First-principles data

[r2SCAN+rVV10//rev-vdW-DF2] N2O on EtCp-precovered Rh(111) (1.9 EtCp/nm²), 1.57 nm² cell (remark: the same calculation in rev-vdW-DF2 missed its lab check on clean surfaces; the slab's lower magnetic state isn't used; the clean surface's cell may differ in width): ΔE_ads relative to the clean surface (positive = weaker adsorption) = -0.27 eV